PET-OMAD-S+D3(BJ) (machine-learned potential) predicts that LiSbTe2 (R-3m, rhombohedral) (remark: without LO-TO splitting) has a maximum zone-center phonon frequency (no LO-TO splitting) of 269 cm^-1.
HSE06+D3(BJ) predicts that Bi2OSe2 (C2/m, monoclinic) (on the lattice of Bi2OS2) (remark: without LO-TO splitting) has a maximum zone-center phonon frequency (no LO-TO splitting) of 560 cm^-1.
r2SCAN+D3(BJ) gives Tl2Ga2S3Te (P3m1, trigonal) (remark: without LO-TO splitting) a maximum zone-center phonon frequency (no LO-TO splitting) of 278 cm^-1.
PBEsol gives MgZr4Cu (P4/mmm) (remark: without LO-TO splitting) a maximum zone-center phonon frequency (no LO-TO splitting) of 226 cm^-1.
HSE06 gives Sc2SbBi (P63/mmc) (+1% biaxial strain in the (0001) plane) (remark: without LO-TO splitting) a maximum zone-center phonon frequency (no LO-TO splitting) of 258 cm^-1.
PET-MAD-S 1.6 (machine-learned potential) predicts that Cs2Mg2PSb (P4mm) (remark: without LO-TO splitting) has a maximum zone-center phonon frequency (no LO-TO splitting) of 291 cm^-1.
PBEsol gives Ir2PtCuAl2 (C2, monoclinic) (remark: without LO-TO splitting) a maximum zone-center phonon frequency (no LO-TO splitting) of 337 cm^-1.
HSEsol gives SrPd2In (P63/mmc, hexagonal) (remark: without LO-TO splitting) a maximum zone-center phonon frequency (no LO-TO splitting) of 187 cm^-1.
PBEsol predicts that LaRu2Si2N (I4/mmm, tetragonal) (+1.5% uniaxial strain along [110]) (remark: without LO-TO splitting) has a maximum zone-center phonon frequency (no LO-TO splitting) of 987 cm^-1.
PBEsol predicts that Y2GaSb4 (P-4m2) (remark: without LO-TO splitting) has a maximum zone-center phonon frequency (no LO-TO splitting) of 193 cm^-1.
r²SCAN predicts that CsAu3Te2 (P-3m1) (remark: doubtful: it relaxed to a cell whose proportions differ from the given one's by over 8%; without LO-TO splitting) has a maximum zone-center phonon frequency (no LO-TO splitting) of 196 cm^-1.
HSE06 gives ZrTaRu2 (Fm-3m, cubic) (remark: without LO-TO splitting) a maximum zone-center phonon frequency (no LO-TO splitting) of 219 cm^-1.